- cubic Ta$_{3}$Al$_{2}$C(100) contact to tetragonal AgYTe$_{2}$(001): r²SCAN+rVV10 with HSE06 band edges (remark: this method failed a lab check: a barrier's change between two metals on one substrate) electron injection barrier 0.512 eV, hole injection barrier 0.925 eV
- cubic Laves phase YPt$_{2}$(111) contact to hexagonal potassium antimonide (0001): r²SCAN+rVV10 with HSE06 band edges (remark: this method failed a lab check: a barrier's change between two metals on one substrate) electron injection barrier -0.323 eV, hole injection barrier 1.19 eV
- cubic Co$_{2}$MnSi(110) contact to orthorhombic strontium zirconate (001): r²SCAN+rVV10 with HSE06 band edges (remark: this method failed a lab check: a barrier's change between two metals on one substrate) electron injection barrier 1.47 eV, hole injection barrier 3.84 eV
- cubic TmAu(110) contact to spinel zinc chromite (110): r²SCAN+rVV10 with HSE06 band edges (remark: this method failed a lab check: a barrier's change between two metals on one substrate; 4f levels left out) electron injection barrier 1.73 eV, hole injection barrier 2.52 eV
- cubic titanium nitride (100) contact to hexagonal boron nitride (0001): r²SCAN+rVV10 with HSE06 band edges (remark: this method failed a lab check: a barrier's change between two metals on one substrate) electron injection barrier 1.40 eV, hole injection barrier 4.12 eV
- Pt on AlP(001): r²SCAN with HSE06 band edges (remark: this method failed a lab check: a barrier's change between two contacts on one III–V crystal; this method failed a lab check: a barrier's change between two nitrides or other such compounds on Si or Ge) electron injection barrier 0.960 eV, hole injection barrier 1.30 eV
- monoclinic niobium diantimonide (10$\bar{1}$) contact to trigonal hafnium diselenide (0001): r²SCAN+rVV10 with HSE06 band edges (remark: this method failed a lab check: a barrier's change between two metals on one substrate) electron injection barrier 0.254 eV, hole injection barrier 0.745 eV
- ruthenium aluminide (110) bonded to tetragonal zirconia-structured zirconia(001): r²SCAN+rVV10 with HSE06 band edges electron injection barrier 1.40 eV
- cubic Co$_{2}$MnSi(110) contact to cubic magnesium selenide (100): r²SCAN+rVV10 with HSE06 band edges (remark: this method failed a lab check: a barrier's change between two metals on one substrate) electron injection barrier 0.388 eV, hole injection barrier 2.15 eV
- hexagonal AuSn(10$\bar{1}$1) contact to cubic gallium nitride (110), fit 2: r²SCAN+rVV10 with HSE06 band edges (remark: this method failed a lab check: a barrier's change between two metals on one substrate) electron injection barrier 0.813 eV, hole injection barrier 2.19 eV
- gold deposited on boron arsenide (110): r²SCAN with HSE06 band edges (remark: this method failed a lab check: a barrier's change between two contacts on one III–V crystal; this method failed a lab check: a barrier's change between two nitrides or other such compounds on Si or Ge) electron injection barrier 1.30 eV, hole injection barrier 0.464 eV
- hexagonal chromium aluminum carbide (0001) contact to cubic zinc sulfide (110), fit 3: r²SCAN+rVV10 with HSE06 band edges (remark: this method failed a lab check: a barrier's change between two metals on one substrate) electron injection barrier 0.985 eV, hole injection barrier 2.42 eV
- C2/m TaSb2(001) on P21/c As2Se3(010): r²SCAN+rVV10 with HSE06 band edges (remark: this method failed a lab check: a barrier's change between two metals on one substrate) electron injection barrier 1.15 eV, hole injection barrier 0.816 eV
- Pt2Si on Si(110): r²SCAN with HSE06 band edges electron injection barrier 0.719 eV, hole injection barrier 0.400 eV [observed: Pt2Si on Si: Schottky barrier for electrons 0.78 eV (n-type, highest reported value)]
- α-Al(100) contact to cubic zinc selenide (100), fit 2: r²SCAN+rVV10 with HSE06 band edges (remark: this method failed a lab check: a barrier's change between two metals on one substrate) electron injection barrier 0.931 eV, hole injection barrier 1.41 eV [observed: Al on ZnSe: Schottky barrier for electrons 0.76 eV (300 K, n-type), Schottky barrier for holes 1.94 eV (interface Fermi level relative to valence band maximum)]
- R-3m Ti8C5(01-12) on Fm-3m Xe(100): r²SCAN+rVV10 with HSE06 band edges (remark: this method failed a lab check: a barrier's change between two metals on one substrate) electron injection barrier 1.58 eV, hole injection barrier 5.39 eV
- hexagonal Pt$_{2}$Ge(10$\bar{1}$1) contact to hexagonal aluminum nitride (10$\bar{1}$0): r²SCAN+rVV10 with HSE06 band edges (remark: this method failed a lab check: a barrier's change between two metals on one substrate) electron injection barrier 2.92 eV, hole injection barrier 2.73 eV
- P63/mmc La(0001) on I41/amd ZrSiO4(100): r²SCAN+rVV10 with HSE06 band edges (remark: this method failed a lab check: a barrier's change between two metals on one substrate) electron injection barrier 1.07 eV, hole injection barrier 5.42 eV
- gallium deposited on germanium(001): r²SCAN with HSE06 band edges (remark: this method failed a lab check: a barrier's change between two nitrides or other such compounds on Si or Ge) electron injection barrier 0.707 eV, hole injection barrier -0.0541 eV
- Cmcm CrB(010) on Fm-3m MgO(100): r²SCAN+rVV10 with HSE06 band edges (remark: this method failed a lab check: a barrier's change between two metals on one substrate) electron injection barrier 2.46 eV, hole injection barrier 4.24 eV
- titanium aluminide deposited on cadmium selenide (10$\bar{1}$0): r²SCAN with HSE06 band edges (remark: this method failed a lab check: a barrier's change between two contacts on one III–V crystal; this method failed a lab check: a barrier's change between two nitrides or other such compounds on Si or Ge) electron injection barrier -0.196 eV, hole injection barrier 1.61 eV
- monolayer GeS on RuO2(110): r²SCAN+rVV10 with HSE06 band edges (remark: the sheet didn't stay whole; this method failed a lab check: a barrier's change between two contacts, against spectra) electron injection barrier 1.54 eV, hole injection barrier 0.858 eV
- lanthanum disilicide deposited on CdZnTe$_{2}$(110): r²SCAN with HSE06 band edges (remark: this method failed a lab check: a barrier's change between two contacts on one III–V crystal; this method failed a lab check: a barrier's change between two nitrides or other such compounds on Si or Ge) electron injection barrier 0.416 eV, hole injection barrier 1.06 eV
- 1L palladium diselenide in contact with niobium disulfide: r²SCAN+rVV10 with HSE06 band edges (remark: this method failed a lab check: a barrier's change between two contacts, against spectra) electron injection barrier 1.78 eV, hole injection barrier 0.462 eV
- fcc gold(111) contact to trigonal magnesium chloride (0001): r²SCAN+rVV10 with HSE06 band edges (remark: this method failed a lab check: a barrier's change between two metals on one substrate) electron injection barrier 2.62 eV, hole injection barrier 4.39 eV
- ruthenium(0001) bonded to zinc oxide (10$\bar{1}$0): r²SCAN+rVV10 with HSE06 band edges electron injection barrier 0.264 eV [observed: Ru on ZnO: Schottky barrier for electrons 0.76 eV (epitaxial MBE film on sapphire)]
- amorphous AlYO3 on 4H-SiC: r²SCAN with hybrid band edges (remark: a learned potential made the glass; this method failed a lab check: barrier for electrons) electron injection barrier 0.701 eV
- iron(110) bonded to lanthanum indate (001): r²SCAN+rVV10 with HSE06 band edges electron injection barrier 0.981 eV
- cubic ZrRu(100) contact to cubic barium sulfide (100): r²SCAN+rVV10 with HSE06 band edges (remark: this method failed a lab check: a barrier's change between two metals on one substrate) electron injection barrier 0.341 eV, hole injection barrier 2.72 eV
- nickel(001) bonded to zinc tungstate (010): r²SCAN+rVV10 with HSE06 band edges electron injection barrier 0.579 eV
- vanadium deposited on germanium(111): r²SCAN with HSE06 band edges electron injection barrier 0.678 eV, hole injection barrier -0.0249 eV
- hexagonal LaCu$_{2}$(10$\bar{1}$1) contact to orthorhombic AlGaN$_{2}$(110) [wurtzite (10-10)], fit 2: r²SCAN+rVV10 with HSE06 band edges (remark: this method failed a lab check: a barrier's change between two metals on one substrate) electron injection barrier 1.97 eV, hole injection barrier 2.42 eV